Computed values

Compound, System, Functional, Mean electronic relative permittivity, Long-wavelength refractive index (mean over directions), Birefringence (extraordinary less ordinary index), measured
B2 RbBr, in the CsBr lattice, PBE+D3(BJ), 2.707, 1.645, 0.000, "unstrained RbBr (NaCl structure, Fm-3m): electronic permittivity 2.33 (square of refractive index), refractive index 1.5528 (at 589 nm, 298 K)"